Computed values

When tetragonal CaFe2Si2N (I4/mmm) is calculated with PBEsol, the volume is 14 Å³/atom.

We ran PBEsol on TiTaRu4Al2 (P4/mmm) and found that its volume is 14 Å³/atom.

We ran PBEsol on monoclinic ZrZnGa (C2/m) and found that its volume is 17 Å³/atom.

When rhombohedral Ba2NF (R-3m) (at 2 GPa) is calculated with rev-vdW-DF2, the volume is 22 Å³/atom.